Calculations on Y6Co2In [Immm] with DFT-r2SCAN yield a J_s of 0.019 T and a spin polarisation at the Fermi level of 0.0 %.